Calculated properties

When TlInSiSe4 (I-4) is calculated with r2SCAN+rVV10, the calculated least direct gap is 2.14 eV.